r2SCAN+rVV10 run on BaZnSe2 (Pmc21) finished: electron mass (along a) = 0.17 m_e, electron mass (along c) = 0.41 m_e, electron mass (along b) = 1.1 m_e
DFT (r2SCAN) run on LiBiMo2O8 (I-4) finished: electron mass (in the ab plane) = 1.1 m_e